First-principles data

Within HISS, orthorhombic BaNb₂O₆ (Pbam) is found to have a lowest optical phonon at the zone centre (negative if imaginary) of 21.59 cm⁻¹.
Heusler NbRu₂Al (+1.6% uniaxial strain along [001], other dimensions held) was studied in DFT-PBEsol, where its lowest optical phonon at the zone centre (negative if imaginary) equals 192.3 cm⁻¹.
tetragonal Mg₂ScPd₃ (P4/mmm) was studied in PET-OMAD-S (machine-learned potential), where its lowest optical phonon at the zone centre (negative if imaginary) equals 88.73 cm⁻¹.
monoclinic Co₂NiSn₃ (C2/m) was studied in DFT-PBEsol, where its lowest optical phonon at the zone centre (negative if imaginary) equals -48.96 cm⁻¹.
Within DFT-r2SCAN, chalcopyrite AgAlSe₂ (I4̄2d) is found to have a lowest optical phonon at the zone centre (negative if imaginary) of 27.73 cm⁻¹, a mean electronic relative permittivity of 6.099 and a long-wavelength refractive index (mean over directions) of 2.470. In the lab, AgAlSe2 (I-42d) shows a refractive index of 2.47 (chalcopyrite).
rhombohedral SrClBr (R3̄m) (+1% biaxial strain in the (11-20) plane) was studied in DFT-PBEsol, where its lowest optical phonon at the zone centre (negative if imaginary) equals 58.64 cm⁻¹, its mean electronic relative permittivity equals 3.206 and its long-wavelength refractive index (mean over directions) equals 1.790.
tetragonal NaAgCdGeSe₄ (I4̄) (+1% uniaxial strain along [100]) was studied in DFT-HSE06, where its lowest optical phonon at the zone centre (negative if imaginary) equals 33.63 cm⁻¹.
Within PBEsol+D3(BJ)-ATM, Cd4SSe2Te (P-4m2) (at 2 GPa) is found to have a lowest optical phonon at the zone centre (negative if imaginary) of 20.95 cm⁻¹.
Within HSE06+D3(BJ), trigonal ZrSn₂S₅Se (P3m1) is found to have a lowest optical phonon at the zone centre (negative if imaginary) of 26.67 cm⁻¹.
cubic CO₂ (Pa3̄) was studied in DFT (LDA), where its lowest optical phonon at the zone centre (negative if imaginary) equals 81.05 cm⁻¹.
Within DFT-PBEsol, RbMgSbI6 (P312) (at 4 GPa) is found to have a lowest optical phonon at the zone centre (negative if imaginary) of -30.02 cm⁻¹, a mean electronic relative permittivity of 5.599, a long-wavelength refractive index (mean over directions) of 2.366 and a birefringence (extraordinary less ordinary index) of -0.115.
Within SevenNet-0+D3(BJ) (machine-learned potential), orthorhombic PNO₂F₆ (Cmmm) (at 0.5 GPa) is found to have a lowest optical phonon at the zone centre (negative if imaginary) of 29.46 cm⁻¹.